DFT results

Task: estimate the DFT-PBE result for a substitutional F impurity at the O site (FO) in cubic BaReO₃ (Pm-3m, #221) (1 in every 24 substituted).
Answer: density of states within about 0.4 eV of the Fermi level 0.569 states/eV per atom

Q: What does DFT-PBEsol give for orthorhombic iridium oxide (IrO₂) (Cmmm, #65) (at a (110) biaxial strain of +1%)?
A: The density of states within about 0.4 eV of the Fermi level is 0.474 states/eV per atom.

Q: What does DFT-PBEsol give for a substitutional Al impurity at the Ni site (AlNi) (site 2 of 3) in monoclinic CoNi₃Si₄ (Pm, #6) (with 8.33% aluminum and +2% equibiaxial strain parallel to (100) in the ordered crystal's frame)?
A: The density of states within about 0.4 eV of the Fermi level is 0.326 states/eV per atom.

Task: estimate the vdW-DF-cx result for tetragonal CoZnO₂ (P-4m2, #115).
Answer: density of states within about 0.4 eV of the Fermi level 0.351 states/eV per atom and largest spin moment on one atom 2.257 μB

Task: estimate the DFT-PBEsol result for hexagonal iron telluride.
Answer: density of states within about 0.4 eV of the Fermi level 0.938 states/eV per atom and spin polarisation near the Fermi level -29.43 %

Task: estimate the r2SCAN+rVV10 result for HfNbN2 (P-6m2).
Answer: density of states within about 0.4 eV of the Fermi level 0.352 states/eV per atom

Task: estimate the DFT-PBEsol result for a neutral Au vacancy in L12 PdAu3 (Pm-3m) (32-atom cell) (remark: doubtful).
Answer: density of states within about 0.4 eV of the Fermi level 0.411 states/eV per atom

Task: estimate the optB86b-vdW result for rhombohedral ordered Zr₀.₅Ti₀.₅N (R-3m, #166).
Answer: density of states within about 0.4 eV of the Fermi level 0.397 states/eV per atom

Q: What does LDA (VWN) give for tetragonal TeSe (P4/mmm, #123)?
A: The density of states within about 0.4 eV of the Fermi level is 0.591 states/eV per atom.

Task: estimate the DFT-PBE result for Hf substituting for Zr (14-fold site) in Zr6NiTe2 (P-62m) (16.7% Hf).
Answer: density of states within about 0.4 eV of the Fermi level 0.667 states/eV per atom

Q: What does PBE+D3(BJ) give for neutral antisite Te on the Se sublattice (TeSe) (next to 6 Sb) in rhombohedral ScSbSe₂Te (R3m, #160) (simulation box of 30 atoms)?
A: The density of states within about 0.4 eV of the Fermi level is 0.205 states/eV per atom.

Q: What does DFT-PBEsol give for a neutral Cd vacancy (VCd) (site 1 of 2) in rhombohedral ordered Cd₀.₇₅Mg₀.₂₅Se (R-3m, #166) (simulation box of 32 atoms)?
A: The density of states within about 0.4 eV of the Fermi level is 0.454 states/eV per atom.